crystal & space group & system & method & remark & result \\
\hline
ZrNi$_{3}$Ge$_{2}$ & P6$_{3}$/mmc & at the lattice parameters of TiNi$_{3}$Ge$_{2}$ & r2SCAN & - & density of states within about 0.4 eV of the Fermi level 0.537 states/eV per atom \\
Cu2MgCl4 & Aem2 & at 0.5 GPa & PET-MAD-S 1.6 (machine-learned potential) & - & volume 21.8 Å³/atom \\
Ni3In2Te2 & C2/m & +1.5% biaxial strain in the (100) plane & PBEsol+DMFT & - & theoretical band gap 0.00 eV \\
CB$_{4}$Cl$_{6}$O & R3m & [11$\bar{2}$0], [0001] shear strain component = +1.5% & HSE06+D3 & doubtful & hole mass (harmonic mean over directions) 4.307 m_e \\
sodium hexafluorohafnate & Immm & - & SevenNet-l3i5 (machine-learned potential) & - & lowest optical phonon at the zone centre (negative if imaginary) 41.44 cm⁻¹ \\
CuPd$_{4}$In & Cmmm & - & PET-OMat-S (machine-learned potential) & - & volume 15.5 Å³/atom \\
Co2Ru4Ni6Cu3 & C2/m & -2.25% uniaxial strain along [010] & PBEsol & - & longest distance from Co to its first shell of neighbours 2.567 Å; mean transverse strain 0.690 % \\
Ag$_{9}$Cu & P4/m & (100) biaxial strain, ε = +1.5% & N12 & - & theoretical band gap 0.00 eV \\